Simulation summary

W$_{3}$Ir (space group Pm$\bar{3}$n) | HSE06 | energy of formation: 0.02 eV/atom
RhNiSi$_{2}$ (space group P4mm) | PET-OMat-S (machine-learned potential) | energy of formation: -0.57 eV/atom
SrCu$_{2}$Sn (space group P6$_{3}$/mmc) | r²SCAN | energy of formation: -0.28 eV/atom
Rh$_{2}$Pt (space group P$\bar{3}$m1) | optB86b-vdW | energy of formation: -0.01 eV/atom